Calculated properties

[DFT (LDA)] a bilayer of WSSe (Se-W-S from the bottom) on MoSSe (S-Mo-Se from the bottom) in AbA BcB stacking, sites lettered from the bottom, anions in capitals, strained to a common lattice (remark: not checked against measurements): vacuum-aligned VBM (upper-side vacuum) = -5.959 eV, conduction band edge with respect to the vacuum level above the slab = -4.657 eV
[r2SCAN+rVV10] 5-layer stack of WS2 in AbA BcB CbC AcA CbC stacking, atomic planes listed from the bottom, A/B/C for anions and a/b/c for cations (remark: not checked against measurements): valence band edge E_v at the zone centre relative to the vacuum above the top surface = -5.340 eV, layer 1 character of the valence-band maximum (bottom layer = 1) = 6 %, layer 2 character of the valence-band maximum (bottom layer = 1) = 28 %, layer 3 character of the valence-band maximum (bottom layer = 1) = 39 %, layer 4 character of the valence-band maximum (bottom layer = 1) = 22 %, layer 5 character of the valence-band maximum (bottom layer = 1) = 5 %
[r2SCAN+rVV10] 5-layer stack of InSe in AbbA BccB AbbA BccB AbbA stacking, atomic planes listed from the bottom, A/B/C for anions and a/b/c for cations (remark: not checked against measurements): highest valence-band energy minus the top-side vacuum energy, at 0.07 of the way from the Γ point to the K point = -5.674 eV, layer 1 character of the valence-band maximum (bottom layer = 1) = 10 %, layer 2 character of the valence-band maximum (bottom layer = 1) = 24 %, layer 3 character of the valence-band maximum (bottom layer = 1) = 32 %, layer 4 character of the valence-band maximum (bottom layer = 1) = 24 %, layer 5 character of the valence-band maximum (bottom layer = 1) = 10 %
[rev-vdW-DF2] bilayer MoS2 capped with a single layer of WS2 in an AbA CaC AbA arrangement, stacking order: bottom → top, anions: uppercase, in-plane lattices: strained to match (remark: not checked against measurements): vacuum-aligned VBM (upper-side vacuum) = -5.559 eV, conduction band edge with respect to the vacuum level above the slab = -4.475 eV
[r2SCAN+rVV10] bilayer WSe2 (bottom)/WSSe (top, S-W-Se going up) with stacking sequence AbA BaB, stacking order: bottom → top, anions: uppercase, in-plane lattices: strained to match (remark: not checked against measurements): VBM at K relative to the vacuum level above = -4.662 eV, layer 1 character of the valence-band maximum (bottom layer = 1) = 99 %, layer 2 character of the valence-band maximum (bottom layer = 1) = 1 %, E_CBM(K) − E_vac (top side) = -3.644 eV, share of the CBM partial charge density in layer 1 from the bottom = 0.00 %, share of the CBM partial charge density in layer 2 from the bottom = 100 %
[optB86b-vdW] single-layer PtSe2 stacked on single-layer GaSe in the parallel AbbA CaB arrangement, stacking order: bottom → top, anions: uppercase, in-plane lattices: strained to match (remark: not checked against measurements): vacuum-aligned VBM (upper-side vacuum) = -5.576 eV, conduction band edge with respect to the vacuum level above the slab = -4.487 eV
[optB86b-vdW] an antiparallel bilayer of SnS2 in AbC AcB stacking, under a vertical pressure of 4 GPa, sites lettered from the bottom, anions in capitals (remark: not checked against measurements): vacuum-aligned VBM (upper-side vacuum) = -6.644 eV, conduction band edge with respect to the vacuum level above the slab = -5.437 eV
[rev-vdW-DF2] bilayer α-In2Se3 with AbBcA BaCcB stacking (tetrahedral sides facing away from each other), out-of-plane pressure of 2 GPa, stacking labeled bottom to top, anions in uppercase (remark: not checked against measurements; a layer's own planes slip at some shifts, so it may keep its form only by symmetry): vacuum-aligned VBM (upper-side vacuum) = -5.061 eV, conduction band edge with respect to the vacuum level above the slab = -4.743 eV
[DFT-PBEsol] monolayer SnSe in the SnS structure, armchair lattice constant changed by -2%, zigzag unchanged, internal coordinates relaxed from a polar input structure (remark: not checked against measurements; it has no polar well): vacuum-aligned VBM (upper-side vacuum) = -3.977 eV, conduction band edge with respect to the vacuum level above the slab = -3.545 eV
[rev-vdW-DF2] 5L MoS2 (AbA BcB AbA BaB AcA), atomic planes listed from the bottom, A/B/C for anions and a/b/c for cations (remark: not checked against measurements): vacuum-aligned VBM (upper-side vacuum) = -5.572 eV, conduction band edge with respect to the vacuum level above the slab = -4.634 eV
[optB86b-vdW] van der Waals heterostructure of monolayer PtSe2 on polar monolayer Ga2Se3 (α-In2Se3 structure), PtSe2 (1×1) on the four-coordinate face of the polar monolayer (1×1), the latter strained to match and polarized toward the interface (remark: not checked against measurements): vacuum-aligned VBM (upper-side vacuum) = -5.024 eV, conduction band edge with respect to the vacuum level above the slab = -4.462 eV
[rev-vdW-DF2] single MoSe2 layer (BcB) between a lower WSe2 layer (AbA) and an upper WSe2 layer (CbC), stacking order: bottom → top, anions: uppercase, in-plane lattices: strained to match (remark: not checked against measurements): vacuum-aligned VBM (upper-side vacuum) = -5.209 eV, conduction band edge with respect to the vacuum level above the slab = -4.123 eV